DFT results

Calculations on monoclinic C₆H₆S₅ [No. 14] with r2SCAN+rVV10 yield a C 2p orbital occupancy per atom of 3.2, a H 1s orbital occupancy per atom of 0.6, a barycentre of the filled part of the H 1s band referenced to the valence band edge E_v of -5.56 eV, a S 3p orbital occupancy per atom of 4.0 and a barycentre of the filled part of the S 3p band referenced to the valence band edge E_v of -3.39 eV.
With r2SCAN shifted to the HSE06 gap, we obtain for trigonal V₂SnSrO₈ [No. 164] a static refractive index n(0) of 1.89, an electronic contribution to the dielectric constant of 3.56, a refractive index at a wavelength of 589 nm of 1.93, an optical birefringence (λ → ∞) of 0.079, a Δn at 589 nm of 0.082 and an Abbe number V_d of 28.